Computed values

compound & symmetry & case & functional & remark & result \\
\hline
FeSb$_2$ & Pnnm & - & WC & doubtful & electronic density of states near the Fermi level (within about 0.2 eV) 0.451 states/eV per atom \\
Rb$_2$SbCl$_6$ & Fm$\bar{3}$m & (111) surface plane, film thickness 17.5 Å & DFT-PBE & doubtful: it includes the strain energy of another functional's geometry & surface formation energy 0.03 J m⁻² \\
Fe$_2$ThCSi & Cmcm & - & DFT-r2SCAN & - & electronic density of states near the Fermi level (within about 0.2 eV) 0.566 states/eV per atom \\
InSn & C2/m & (010) surface, 9.9 Å film & DFT-PBEsol & - & electron work function 3.99 eV \\